Al1 Fe2 Mn1 (I4/mmm, #139), chromium atom occupying an iron lattice site, 1 in every 16 substituted
functional: LDA
remark: doubtful: the moment doesn't fit the electron count, so bands are partly filled on this k-mesh
net spin moment of the cell: 1.768 μB
largest spin moment on one atom: 1.990 μB

plumboselite (Pb₃SeO₅) (Cmc2₁, #36), antimony atom occupying a selenium lattice site, 1 in every 4 substituted
functional: rVV10
net spin moment of the cell: 1 μB
largest spin moment on one atom: 0.198 μB

KAuC2 (P4/mmm), (110) surface, 14.9 Å film
functional: PET-OMAD-S (machine-learned potential)
surface energy: 0.1 J/m²

Ge1 Pt2 Si1 Ta2 (Pm, #6)
functional: MACE-MPA-0 (machine-learned potential)
elastic Debye temperature: 245.0 K

Cu1 Pt2(001) surface (Cmcm, #63), 7.7 Å thick film
functional: PBEsol
density of states within about 0.2 eV of the Fermi level: 1.056 states/eV per atom

Pt7 Ru5 (Cm, #8), neutral platinum monovacancy (site 4 of 7), supercell of 36 atoms, under platinum-rich conditions
functional: BEEF-vdW
remark: doubtful: it includes the strain energy of another functional's geometry
formation energy: 1.2 eV

Ga10 La2 Ni1 (I4/mmm, #139), neutral gallium monovacancy (site 1 of 4), vs. pure elements, 26 atoms/cell
functional: PBEsol
formation energy: 0.6 eV

Au1 Li2 Sn2(001) surface (I4₁/amd, #141), 4.9 Å thick film
functional: BEEF-vdW
work function: 3.6 eV

Ge1 Pt8(001) surface (I4/mmm, #139), 7.9 Å thick film
functional: r2SCAN
work function: 5.5 eV

S5 Se1 Sn3 (Cm, #8)
functional: HSE06+D3
density: 4.578 g/cm³
mean distance to the nearest neighbour: 2.568 Å
lattice constant a: 13.86 Å
lattice constant b: 3.677 Å
lattice constant c: 8.853 Å
β of the conventional cell: 106.7 °

Pd4 Pt1(110) surface (I4/m, #87), 4.3 Å thick film
functional: EAM (force field)
surface energy: 1.9 J/m²

Mo10 P1 Si5 (C2, #5), neutral silicon monovacancy (next to 8 Mo and 2 P), vs. pure elements, 32 atoms/cell
functional: r2SCAN+SOC
formation energy: 1.3 eV

Ba3 Fe3 Nb1 O14 Si2 (P321, #150), gallium atom occupying a silicon lattice site, 1 in every 4 substituted
functional: r2SCAN+rVV10
remark: not the ground state
computed widest gap near the Fermi level: 1.485 eV
computed gap between filled and empty levels: 0.000 eV

Ag2 Al4 Cu3 Ti1(010) surface (Cm, #8), 6.2 Å thick film
functional: r2SCAN
surface energy: 1.2 J/m²

Ba2 Bi1 Sb1 Zn1 (Cmc2₁, #36)
functional: PET-OMat-S (machine-learned potential)
shear modulus (Hill average): 14.61 GPa
Young's modulus (Hill average): 37.46 GPa
highest zone-centre vibration of the computed cell: 132.9 cm⁻¹
energy of mixing from Ba2ZnBi2 and Ba2ZnSb2 in the Cmc21 structure: -1.439 meV/atom
Poisson's ratio (Hill average): 0.282
longitudinal speed of sound in a polycrystal: 2.881 km/s

Al12 Nb1 Zr3 (P4mm, #99)
functional: BEEF-vdW
density of states within about 0.4 eV of the Fermi level: 0.314 states/eV per atom

Br3 In1 Sn1(101̄0) surface (R3̄, #148), 4.5 Å thick film
functional: optPBE-vdW
remark: doubtful: it includes the strain energy of another functional's geometry
surface energy: 0.1 J/m²

Co2 Cu1 Ni1 (I4̄m2, #119)
functional: HSE06
remark: doubtful: it includes the strain energy of another functional's geometry
formation energy: 0.0 eV per atom

H1 Mg1 N1(110) surface (Ama2, #40), 7.0 Å thick film
functional: HSE06
electron affinity: 2.1 eV

Sr2Pd4P3 (I-4m2)
functional: PBEsol
elastic constant C33: 196.9 GPa
elastic constant C44: 42.13 GPa
Poisson's ratio (Hill average): 0.328
longitudinal speed of sound in a polycrystal: 4.952 km/s
transverse speed of sound in a polycrystal: 2.507 km/s
elastic Debye temperature: 316.4 K

B2 V3 (P4/mbm, #127), scandium atom occupying a vanadium lattice site (12-fold site), 1 in every 18 substituted
functional: HSE06
density of states within about 0.4 eV of the Fermi level: 0.333 states/eV per atom

Ga1 In5 Se6 (Cm, #8)
functional: HSE06+D3
computed band gap: 1.3 eV

Ca6AuAg (I4/mmm), (100) surface, 7.8 Å film
functional: optB88-vdW
remark: doubtful: it includes the strain energy of another functional's geometry
surface energy: 0.6 J/m²

Sr2CaZn9 (C2/m), neutral Zn vacancy (site 1 of 3), 36-atom cell, from the pure elements
functional: r2SCAN+rVV10
formation energy: 1.1 eV

Ga3 V5(100) surface (I4̄m2, #119), 7.3 Å thick film
functional: HSE06
remark: doubtful: it includes the strain energy of another functional's geometry
surface energy: 2.4 J/m²

Cd1 S1 Te2 Zn2 (Imm2, #44)
functional: r2SCAN
electron effective mass: 0.12 electron masses

Mo7 W1 (P4/mmm, #123)
functional: r2SCAN+SOC
density of states within about 0.4 eV of the Fermi level: 0.594 states/eV per atom

Fe1 Hf2 Mn3 (R3̄m, #166), neutral antisite manganese on the hafnium sublattice, vs. pure elements, 24 atoms/cell
functional: MACE-MPA-0 (machine-learned potential)
formation energy: 1.4 eV

Ni1 V5 (Cmmm, #65)
functional: MACE-MPA-0 (machine-learned potential)
lowest optical phonon at the zone centre (negative if imaginary): 119.1 cm⁻¹

As2 Cs1 In1 Mg1 (C2/m, #12)
functional: r2SCAN
shortest distance between two atoms: 2.633 Å

HfTiSe2Te2 (Cm)
functional: r2SCAN+D3(BJ)
lattice constant a: 14.34 Å
lattice constant b: 3.756 Å
lattice constant c: 6.528 Å
density: 6.682 g/cm³
mean distance to the nearest neighbour: 2.654 Å
β of the conventional cell: 115.3 °

strontium pyrotantalate (Cmcm, #63), bromine atom occupying an oxygen lattice site (site 4 of 5), 1 in every 28 substituted
functional: PBEsol
substitution energy: 4.0 eV